First-principles data

LDA predicts that TiAs [Fm-3m] (-3% biaxial strain in the (001) plane) has a density of electronic states g(E) within roughly 0.2 eV on either side of the Fermi level of 0.745 states/eV per atom and an average vF of 4.476 10⁵ m/s.
PBE+D3(BJ) gives Ga2SeTe2 [R-3m] a density of electronic states g(E) within roughly 0.2 eV on either side of the Fermi level of 0.389 states/eV per atom.
PW91 gives ordered Sn0.75Ge0.25 [P-4m2, #115] a density of electronic states g(E) within roughly 0.2 eV on either side of the Fermi level of 0.095 states/eV per atom.
r²SCAN predicts that PdTh [Pnma, #62] (+1.5% biaxial strain parallel to (001)) has a density of electronic states g(E) within roughly 0.2 eV on either side of the Fermi level of 0.803 states/eV per atom, a total energy per atom referenced to zero strain of 2.143 meV/atom and an average in-plane stress (σxx + σyy)/2 (tensile > 0) of 0.878 GPa.
rSCAN gives ordered Si0.5Ge0.5 [P6_3/mmc, #194] (pressure: 2 GPa) a density of electronic states g(E) within roughly 0.2 eV on either side of the Fermi level of 0.330 states/eV per atom and an average vF of 11.92 10⁵ m/s.
LDA gives BiSb3Se2Te4 [Imm2] (at 1 GPa) a density of electronic states g(E) within roughly 0.2 eV on either side of the Fermi level of 0.588 states/eV per atom.
PBEsol predicts that NiLiOS [R3m, #160] has a density of electronic states g(E) within roughly 0.2 eV on either side of the Fermi level of 0.587 states/eV per atom and an average vF of 2.729 10⁵ m/s.
rSCAN gives Ni4MgPb [P-6m2] (at 10 GPa) a density of electronic states g(E) within roughly 0.2 eV on either side of the Fermi level of 0.598 states/eV per atom.
PW91 predicts that V2Ti2WC5 [R3m, #160] (+2.4% biaxial strain parallel to (0001)) has a density of electronic states g(E) within roughly 0.2 eV on either side of the Fermi level of 0.380 states/eV per atom.
WC predicts that PtGe2Se3 [Immm, #71] has a density of electronic states g(E) within roughly 0.2 eV on either side of the Fermi level of 0.368 states/eV per atom.
r²SCAN gives ZrRuCo2Si4 [Pm] (at 8 GPa) a density of electronic states g(E) within roughly 0.2 eV on either side of the Fermi level of 0.443 states/eV per atom.
PBE predicts that ordered Hf0.8Zr0.2N [Immm, #71] has a density of electronic states g(E) within roughly 0.2 eV on either side of the Fermi level of 0.300 states/eV per atom.
PBEsol predicts that MgTi [P4/mmm, #123] has a density of electronic states g(E) within roughly 0.2 eV on either side of the Fermi level of 1.061 states/eV per atom, an average vF of 3.128 10⁵ m/s, a spin polarization ratio near the Fermi energy of -1.12 %, a maximum local spin moment of 0.705 μB and a total energy with respect to the CuPt structure type of 29.15 meV/atom.
PBE predicts that body-centered cubic Ir (remark: doubtful) has a density of electronic states g(E) within roughly 0.2 eV on either side of the Fermi level of 1.691 states/eV per atom and an average vF of 4.026 10⁵ m/s.
PBE gives IrCaO2S [P4/mmm, #123] a density of electronic states g(E) within roughly 0.2 eV on either side of the Fermi level of 0.745 states/eV per atom.
PBEsol predicts that CoFe2V [P4/mmm, #123] (remark: doubtful) has a density of electronic states g(E) within roughly 0.2 eV on either side of the Fermi level of 1.012 states/eV per atom, an average vF of 2.184 10⁵ m/s, a spin polarization ratio near the Fermi energy of -63.22 % and a maximum local spin moment of 1.787 μB.